| compound | symmetry | system | functional | remark | result |
|---|---|---|---|---|---|
| gas-phase reaction W((CH3)3CN)2(N(CH3)2)2 → W((CH3)3CN)(N(CH3)2)2 + (CH3)3CN | - | - | PBE0-D3(BJ) | not checked against measurements; a species has a lower, rearranged form | enthalpy change for the reaction at 298 K 514.8 kJ/mol; ΔS_reaction (T = 298 K, P = 1 bar) 196 J/(mol K) |
| amorphous Ga-Zn oxide (Ga:Zn = 5:1) | - | O atom (bonded to 4 Ga; 3.27 Å from the defect) at an O vacancy (charge +2; the missing O was bonded to 2 Ga and 1 Zn; nearest metals Ga at 2.0 Å, Zn at 2.4 Å, Ga at 2.9 Å, Ga at 3.0 Å and Ga at 3.1 Å) | LAK on r2SCAN geometries | such values missed their lab check; a learned potential made the glass; includes a lasting rearrangement of the glass | C_Q(¹⁷O) 2.75 MHz |
| CH3C(CH)CH3 adsorbed on Al/Co-terminated CoAl(110) | - | - | RPBE//rev-vdW-DF2 | the same calculation in rev-vdW-DF2 missed its lab check | formation energy relative to CH₄(g) and H₂(g) 4.04 eV |
| B at the Σ5 (310)[001] symmetric tilt grain boundary in fcc Ir | - | interstitial, 4.28 solute atoms per nm² | PBEsol + Landauer transport | the same calculation in r2SCAN missed its lab check on pure metals' clean boundaries; may not be converged | excess specific resistance relative to the clean boundary -0.032 fΩ m²; area-specific resistance 0.752 fΩ m²; average probability of electron reflection 60.7 %; ballistic Landauer conductance per unit area 0.8078 ×10¹⁵ S/m² |
| initially bare Rh(100), after adsorbing 0.9 O per nm² | - | 1.15 nm² cell | r2SCAN+rVV10 | its electronic state is in doubt; this method missed its lab check on level shifts | Φ 5.28 eV; work function change relative to the unmodified surface 0.08 eV |
| amorphous In-Ga-O with In:Ga = 3:1 | - | O atom (bonded to 3 In and 1 Ga at 1.92 to 2.34 Å), non-defective cell, melt-quench realization 4 | r2SCAN with semicore states | such values missed their lab check; a learned potential made the glass | C_Q(¹⁷O) 2.86 MHz |
| hcp Ru(0001) / 6 atomic planes of O-terminated rutile RuO2(100) / hcp Ru(0001) junction | - | stacking listed from the bottom, 12:5:12 coincidence supercell, up to 3% strain, close-packed rows aligned | LAK + Landauer transport | the same calculation in r2SCAN missed its lab check on sharp joins of pure metals; an idealized interface; a layer is distorted or partly rebuilt | area-specific resistance 1.87 fΩ m²; average probability of electron reflection 76.3 %; ballistic Landauer conductance per unit area 0.4075 ×10¹⁵ S/m² |
| silicon | - | B_{Si}–Ga_{Si} complex, charge -1, spin 1/2, about C3v symmetry, nucleus: Si with 4 Si at 2.36 to 2.40 Å, 3.63 Å from the atom with the most spin, mean of 3 alike | PBEsol on HSE06 geometries | probably depends on the cell's size; the isotropic part lacks core polarization | isotropic part of the ²⁹Si hyperfine tensor -14.7 MHz; ²⁹Si dipolar hyperfine coupling T (A∥ = a_iso + 2T) -4.44 MHz |
| an isolated pair of neutral He and Au atoms | - | lowest electronic state found, relative to the separate atoms | scalar-relativistic CCSD(T) | not checked against measurements | pair interaction energy at an interatomic distance of 0.35 Å 716.3 eV; pair interaction energy at an interatomic distance of 0.4 Å 504.9 eV; pair interaction energy at an interatomic distance of 0.45 Å 362.3 eV; pair interaction energy at an interatomic distance of 0.5 Å 264.3 eV; pair interaction energy at an interatomic distance of 0.6 Å 147.0 eV; pair interaction energy at an interatomic distance of 0.7 Å 85.86 eV |
| methylated a-SiO₂ (SiOCH model) with 2.8 Si-CH₃ and 1.4 OH per nm² | - | pyrrole adsorbed, 1.45 nm² supercell | transition-state theory on ωB97M-V//r2SCAN+rVV10 | not checked against measurements; one patch of a glass that a learned potential made; the slab may have a lower form | activation energy for molecular desorption from the Arrhenius equation at 250 °C 0.60 eV; log10[k_des,mol (s⁻¹)] at 150 °C 9.0; log10[k_des,mol (s⁻¹)] at 250 °C 10.4; log10[k_des,mol (s⁻¹)] at 350 °C 11.3; log10[k_des,mol (s⁻¹)] at 450 °C 11.9 |
| amorphous TiO₂ film surface with an areal OH density of 4.1/nm² | - | reaction O-H* + HfCp(OMe)3 → O-Hf(C5H5)(OMe)2* + MeOH (HfCp(OMe)3 = (cyclopentadienyl)trimethoxohafnium), 1.46 nm² supercell | ωB97M-V//r2SCAN+rVV10 | not checked against measurements; one patch of a glass that a learned potential made | reaction energy before product desorption, relative to the separated reactants -2.57 eV; overall reaction energy, separated reactants to separated products -1.15 eV; gaseous product desorption energy 1.41 eV |
| the gas-phase dissociative electron attachment e⁻ + tBuCHO → (CH3)3CCO⁻ + H | - | parent molecule: 2,2-dimethylpropanal | B2GP-PLYP-D3(BJ)//ωB97X-D3(BJ) | not checked against measurements | thermodynamic energy threshold E_thr at 0 K 3.31 eV |
| polar orthorhombic (Pca21) ZrO₂ with Cd on 3.12% of the cation sites and compensating vacancies on 1.56% of the O sites | - | σ = 0, Zr₃₁CdO₆₃ SQS (one configuration), homogeneous P reversal through Pbcm, O anions traversing the metal planes | r2SCAN+rVV10 | this method missed its lab check; real films switch at far lower fields | ideal coercive field from the steepest point of the switching energy profile, forward 14.2 MV/cm; intrinsic coercive field from the maximum slope of the switching path, backward 14.2 MV/cm |
| HI adsorbate on the Al termination of θ-CuAl₂(001) with an existing fluorine adlayer of 10.9 atoms nm⁻² | - | surface cell area 1.46 nm² | r2SCAN+rVV10//rev-vdW-DF2 | the same calculation in rev-vdW-DF2 missed its lab check on clean surfaces; the surface itself rearranges; the layer rearranges into a lower form than its reference; the search may have missed a lower arrangement of the layer; may include a further rebuilding of the surface | energy of adsorption (negative = exothermic) -0.03 eV |
| diamond-cubic Ge | Fd-3m | Si on Ge's site next to interstitial F, at the measured lattice, charge -1, atom: F with 1 Si at 1.79 Å, part of the defect | r2SCAN ΔSCF | such values missed their lab check, which had only other elements; one k-point can split like atoms by about 0.3 eV | F 1s binding energy minus that of interstitial fluorine in charge state -1 1.80 eV; F 1s BE shift due to initial-state effects, relative to the F_i defect at q = -1 1.43 eV; final-state component of the F 1s CLS (vs. F_i with q = -1) 0.37 eV |
| tetragonal ZrO₂ in P42/nmc with La at 12.5% and Ce at 6.25% of the cation sites and O vacancies at 3.12% of the O sites for charge neutrality | - | zero pressure, one Zr₂₆La₄Ce₂O₆₂ SQS | r2SCAN+rVV10 | the tetragonal cell is distorted, and is tetragonal only on average | average Bader charge of La 2.16 e; average Bader charge of Zr 2.69 e; average Bader charge of Ce 2.41 e; average Bader charge of O -1.34 e |
| insertion Si₂H₆(g) + SiH₂(g) → Si₃H₈(g) | - | - | CCSD(T)//ωB97X-D3(BJ) | - | molar reaction enthalpy Δ_rH at T = 298 K -228.9 kJ/mol |
| organosilica glass (SiCOH) with Si:CH3 = 3:2 (model composition Si₂₇C₁₈O₄₅H₅₄) | - | one Cl2 molecule, lowest-energy interstitial site of one cell, centre 1.96 Å from the nearest pristine host atom, shortest contact with the host Cl···H 2.74 Å, static configuration | r2SCAN+rVV10 | the glass is a bond-switching model; for the intact gas, which may also react with the glass | highest harmonic normal-mode frequency of the gas species with the glass network fixed 530 1/cm; 2nd highest guest harmonic frequency in the frozen-host approximation 140 1/cm; 3rd highest guest harmonic frequency in the frozen-host approximation 100 1/cm; harmonic vibrational frequency of the guest's 4th highest mode with the glass atoms frozen 80 1/cm; harmonic vibrational frequency of the guest's 5th highest mode with the glass atoms frozen 80 1/cm; harmonic vibrational frequency of the guest's 6th highest mode with the glass atoms frozen 50 1/cm |
| a-Si₃N₄ with 4.3 NH₂/nm² and 4.3 NH/nm² | - | reaction N-H* + hexyne → N-(hexyne·H)* (hexyne = 3-hexyne), 1.16 nm² supercell | optB88-vdW//r2SCAN+rVV10 | not checked against measurements; its edge-sharing tetrahedra may be unusually reactive; one patch of a glass that a learned potential made; the slab has a lower form | reaction energy before product desorption, relative to the separated reactants -1.55 eV |
| BN | F-43m | P on N's site next to a vacancy of N, in the lowest form on its migration path | DFT (PBEsol) | not checked against measurements | lowest principal value of the elastic dipole tensor for q = +1, E_F = E_VBM (positive = expansive) 10.2 eV; elastic dipole tensor, middle principal component, q = +1, E_F at VBM, positive if the defect expands the lattice 26.4 eV; largest principal elastic dipole component, q = +1, Fermi level referenced to and set at the VBM (positive sign for lattice dilation) 27.8 eV |
| SiO2 on the polar faces of 4H-SiC (model 2) | - | C atom (bonded to 4 Si at 1.85 to 1.89 Å; 0.7 Å into the 4H-SiC from the interface at the C face (000-1) of 4H-SiC) in a stack | HSE06 ΔSCF | atoms' shifts narrowly missed their lab check; one small model of the interface | C 1s CLS vs. mean BE inside 4H-SiC 0.32 eV |
| gallium nitride | - | Al_{Ga}–Nᵢ complex, +1 charge state, spin-1, near-Cs symmetry | DD-PBE0 on HSE06 geometries | such values missed their lab check; not corrected for spin contamination; values under 150 MHz may be the supercell's | D_SS 17425 MHz; absolute value of the rhombic ZFS parameter E (spin-spin part) 25 MHz |
| unstrained Si₀.₇₅Ge₀.₂₅(001) with an overlayer of SiO₂ | - | Ge atom (bonded to 1 H at 1.52 Å, 2 Si at 2.35 to 2.41 Å and 1 Ge at 2.42 Å; 1.4 Å into the Si0.75Ge0.25 from the interface) in a stack | HSE06 ΔSCF | atoms' shifts narrowly missed their lab check; one small model of the interface; the alloy is an ordered stand-in | Ge 2p core-electron binding energy shift (ΔCEBE), with the Si₀.₇₅Ge₀.₂₅ interior average set to zero -0.17 eV |
| clean (111) facet of Cu | - | reaction RuO4 → RuO3* + O* at a full inhibitor layer of butylphosphonic acid (bound by BuPO3H2 → PC4H10O3* + ½ H2; 5.4 per nm²), less one molecule per cell,, 1.48 nm² supercell | optB88-vdW//r2SCAN+rVV10 | not checked against measurements; the inhibitors move aside, over an unknown barrier; the reference layer relaxed to a lower form | reaction energy before product desorption, relative to the separated reactants -0.68 eV |
| gaseous PS2 | - | name: phosphorus disulfide | binary-encounter-Bethe (BEB) theory on Hartree-Fock orbitals with an ωB97M-V threshold | not checked against measurements; its ionization threshold is unsure | Maxwellian electron-impact ionization rate coefficient at T_e = 2 eV 3.9e-16 m³/s; Maxwellian electron-impact ionization rate coefficient at T_e = 3 eV 3e-15 m³/s; Maxwellian electron-impact ionization rate coefficient at T_e = 5 eV 1.8e-14 m³/s; Maxwellian electron-impact ionization rate coefficient at T_e = 10 eV 8.3e-14 m³/s |
| breaking of the germanium-hydrogen bond in Ge(SiH₃)₂(OH)-H (a molecular model of SiGe) by the F⁻ ion in water | - | plus 3 explicit H2O, etchant conc. 1 M, proceeding associatively | ωB97M-V/SMD//B3LYP-D4 | this method missed its lab check | electronic energy change on forming the reactant complex from the isolated reactants -40.9 kJ/mol; electronic energy of the adduct intermediate relative to the separated reactants -28.3 kJ/mol; electronic energy of the second transition state relative to the separated reactants (Ge-H breaks and 2 H transfers) 86.2 kJ/mol; electronic energy ΔE of the product complex referenced to the free reactants -23.5 kJ/mol |
| Ta at the Σ3 [11̄0] symmetric tilt grain boundary with (111) boundary plane in bcc Mo | - | occupying Mo lattice sites, 1.45 solutes per nm² | LAK + Landauer transport | the same calculation in r2SCAN missed its lab check on pure metals' clean boundaries; the solute hardly binds there; the solute's site lies off the boundary plane; may not be converged | excess specific resistance relative to the clean boundary 0.006 fΩ m²; area-specific resistance 0.813 fΩ m²; average probability of electron reflection 48.6 %; ballistic Landauer conductance per unit area 0.5974 ×10¹⁵ S/m² |
| amorphous phosphosilicate with a 1:8 phosphorus-to-silicon atom ratio (represented by Si₃₂P₄O₇₄) | - | reaction P-O + H2O → P-OH + H-O of one molecule with one P-O bond, one typical scissile bond of 1.54 Å, first coordination shell of the attacked P: 4 O, of the leaving O: 1 P and 1 Si subtending 157° | PBE0-D3(BJ) on r2SCAN+rVV10 geometries | the glass is a bond-switching model | calculated E_g (Γ point, unreacted cell without the molecule) 7.85 eV; calculated cell bandgap at the Γ point with the molecule adjacent, prior to reaction 7.86 eV; calculated E_g(Γ) of the product cell 7.67 eV |
| product complex of the gas-phase ligand exchange SiH3N(CH3)2 + Al(CH3)3 → SiH2(CH3)(N(CH3)2) + AlH(CH3)2 | - | multiplicity = 1 | ωB97X-D3(BJ) | - | Si-H bond length (bond that breaks during the reaction) 2.92 angstrom; MBO of the Si–H bond that breaks in the reaction 0.03; Al-C bond length (bond that breaks during the reaction) 3.54 angstrom; MBO of the Al–C bond that breaks in the reaction 0.00; r(Si–C) for the bond made in the reaction 1.85 angstrom; Mayer bond order for the silicon–carbon bond established in the course of the reaction 1.15 |
| fluorinated β-Ga2O3(010), with 11.6 F per nm² | - | reaction Ga* + 3 F* + 2 Al(CH3)3(g) → Ga vacancy + GaF(CH3)2(g) + 2 AlF(CH3)2(g) at a top Ga atom (originally bonded to 3 F and 2 O), 1.37 nm² cell | r2SCAN+rVV10 | this method missed its lab check on which materials etch; the surface is metastable, as it has a lower form | overall reaction energy, normalized per atom removed 2.26 eV |
| B2* → 2 B* on Ru(101̄5) | - | - | harmonic transition-state theory on RPBE//rev-vdW-DF2 | - | lg(k_fwd/s⁻¹) at 200 °C 9.9; lg(k_fwd/s⁻¹) at 300 °C 10.5; lg(k_fwd/s⁻¹) at 400 °C 10.9; log10 of the site-normalized backward rate constant in s⁻¹ at unit coverages, 300 °C 2.7 |
| Al(C₂H₅)F* → AlF* + C₂H₅* on Al-terminated Al₃Ti(110) | - | - | harmonic transition-state theory on r2SCAN+rVV10//rev-vdW-DF2 | the same calculation in rev-vdW-DF2 missed its lab check on barriers | lg(k_fwd/s⁻¹) at 200 °C 6.4; lg(k_fwd/s⁻¹) at 300 °C 7.8; lg(k_fwd/s⁻¹) at 400 °C 8.8; log10 of the site-normalized backward rate constant in s⁻¹ at unit coverages, 300 °C 13.1 |